Calculated properties

SiO2(101) surface (α-cristobalite) bearing 4.9 OH/nm² as single silanols, reaction O-SiCl3* + H2O + H2O → O-SiCl2(OH)* + HCl + H2O (co-reactant's ligand exchange; following O-H* + SiCl4 → O-SiCl3* + HCl; the grafted Si is bonded to one O of the surface), A = 1.63 nm² per surface cell / r2SCAN+rVV10 / zero-point energy correction to the activation energy from the adsorbed state -0.06 eV / zero-point energy correction to the transition-state energy relative to the separated reactants 0.18 eV / zero-point correction to the co-adsorption energy of both molecules before reaction 0.24 eV / zero-point energy correction to the reaction energy from the separated reactants to the separated products -0.05 eV